Simulation summary

Compound, Symmetry, Functional, First-neighbor distance r(Al–As) [Å], First-neighbor distance r(Mg–As) [Å], First-neighbor distance r(Ba–As) [Å]
Ba2MgAl2As4, "C2/m, monoclinic", r²SCAN+rVV10, 2.39, 2.77, 3.34